r²SCAN+rVV10 predicts that orthorhombic potassium aluminum antimonide KAlSb₄ in Pnma, #62 has a nearest neighbours (Al–Sb) of 2.68 Å, a nearest neighbours (Sb–Sb) of 2.85 Å and a nearest neighbours (K–Sb) of 3.59 Å.
r2SCAN meta-GGA gives tetragonal lanthanum palladium platinum phosphide La₂Pd₂Pt₄P in I4/mmm, #139 a nearest neighbours (Pt–P) of 2.35 Å, a nearest neighbours (Pd–P) of 2.38 Å and a nearest neighbours (La–Pt) of 3.10 Å.
r²SCAN+U+rVV10 gives NaPbCrCl6 in P-31c a nearest neighbours (Cr–Cl) of 2.37 Å, a nearest neighbours (Na–Cl) of 2.82 Å and a nearest neighbours (Pb–Cl) of 2.87 Å.
r²SCAN+rVV10 predicts that monoclinic lead neptunium chloride Pb₂NpCl₈ in C2/m, #12 has a nearest neighbours (Np–Cl) of 2.54 Å and a nearest neighbours (Pb–Cl) of 2.75 Å.
r²SCAN+rVV10 gives orthorhombic As₂SbY₄ in Cmcm, #63 a nearest neighbours (Y–As) of 2.78 Å and a nearest neighbours (Y–Sb) of 3.04 Å.
r²SCAN+rVV10 predicts that orthorhombic BaBiCdK₂Sb in Pmc2₁, #26 has a nearest neighbours (Cd–Bi) of 3.05 Å, a nearest neighbours (Cd–Sb) of 3.07 Å, a nearest neighbours (K–Bi) of 3.40 Å and a nearest neighbours (Ba–Bi) of 3.50 Å.
r2SCAN meta-GGA predicts that Zr2Mn4P3 in P-62m has a nearest neighbours (Mn–P) of 2.19 Å and a nearest neighbours (Zr–P) of 2.64 Å.
r2SCAN meta-GGA gives PdCuZn2 in P4/mmm a nearest neighbours (Cu–Zn) of 2.63 Å and a nearest neighbours (Pd–Zn) of 2.63 Å.
r2SCAN meta-GGA predicts that rhombohedral Pt-Au-Zn compound PtAuZn₆ in R-3m, #166 has a nearest neighbours (Zn–Zn) of 2.59 Å, a nearest neighbours (Pt–Zn) of 2.63 Å and a nearest neighbours (Au–Zn) of 2.67 Å.
r2SCAN meta-GGA gives Ru2O3F3 in R-3 a nearest neighbours (Ru–O) of 1.82 Å and a nearest neighbours (Ru–F) of 2.03 Å.
r2SCAN meta-GGA gives tetragonal Ca-Pt-Ga compound CaPtGa₅ in P4/mmm, #123 a nearest neighbours (Pt–Ga) of 2.58 Å, a nearest neighbours (Ga–Ga) of 2.75 Å and a nearest neighbours (Ca–Ga) of 2.98 Å.
r2SCAN meta-GGA gives 3R-calcium digermanide in R-3m, #166 a nearest neighbours (Ge–Ge) of 2.54 Å and a nearest neighbours (Ca–Ge) of 3.09 Å.
r2SCAN meta-GGA predicts that Pd4GaSi in Pnma has a nearest neighbours (Pd–Si) of 2.41 Å and a nearest neighbours (Pd–Ga) of 2.45 Å.
r2SCAN meta-GGA gives HfPd9Te2 in P4/mmm a nearest neighbours (Hf–Pd) of 2.78 Å, a nearest neighbours (Pd–Pd) of 2.78 Å and a nearest neighbours (Pd–Te) of 2.82 Å.
r²SCAN+U predicts that monoclinic B₁₂Co₂Na₂O₂₁ in C2/c, #15 has a nearest neighbours (B–O) of 1.34 Å, a nearest neighbours (Co–O) of 2.00 Å and a nearest neighbours (Na–O) of 2.33 Å.
r2SCAN meta-GGA gives ThSi2 in I41/amd a nearest neighbours (Si–Si) of 2.39 Å and a nearest neighbours (Th–Si) of 3.16 Å.
r2SCAN meta-GGA predicts that Cr3Rh2N in P4132 has a nearest neighbours (Cr–N) of 2.07 Å and a nearest neighbours (Rh–Rh) of 2.47 Å.
r2SCAN meta-GGA predicts that monoclinic barium platinum germanide Ba₂PtGe in P2₁/m, #11 has a nearest neighbours (Pt–Ge) of 2.54 Å and a nearest neighbours (Ba–Pt) of 3.18 Å.
r2SCAN meta-GGA predicts that monoclinic Hf-Nb-Zn compound Hf₂NbZn₂ in C2/m, #12 has a nearest neighbours (Zn–Zn) of 2.64 Å, a nearest neighbours (Nb–Zn) of 2.73 Å and a nearest neighbours (Hf–Nb) of 2.82 Å.
r2SCAN meta-GGA predicts that monoclinic Mg-In compound Mg₁₈In₁₁ in Cm, #8 has a nearest neighbours (Mg–In) of 2.85 Å and a nearest neighbours (Mg–Mg) of 2.98 Å.
r2SCAN meta-GGA predicts that monoclinic calcium lanthanum niobium oxide Ca₂LaNbO₆ in P2₁/c, #14 has a nearest neighbours (Nb–O) of 1.98 Å, a nearest neighbours (Ca–O) of 2.31 Å and a nearest neighbours (La–O) of 2.34 Å.
r²SCAN+rVV10 predicts that Rb2PtCl4 in P4/mmm has a nearest neighbours (Pt–Cl) of 2.31 Å and a nearest neighbours (Rb–Cl) of 3.32 Å.
r²SCAN+rVV10 gives Cs2PbSn2Se4 in C2/m a nearest neighbours (Sn–Se) of 2.63 Å, a nearest neighbours (Pb–Se) of 3.06 Å and a nearest neighbours (Cs–Se) of 3.50 Å.
r²SCAN+rVV10 gives triclinic yttrium iridium iodide Y₆IrI₁₀ in P-1, #2 a nearest neighbours (Y–Ir) of 2.64 Å and a nearest neighbours (Y–I) of 3.01 Å.